formula	space group	functional	elastic constant (C11) [GPa]	elastic constant (C12) [GPa]	elastic constant (C13) [GPa]	elastic constant (C22) [GPa]	elastic constant (C23) [GPa]	elastic constant (C33) [GPa]
orthorhombic Ca2Pd8As	Amm2	r2SCAN	191	73.6	97.5	153	99.0	171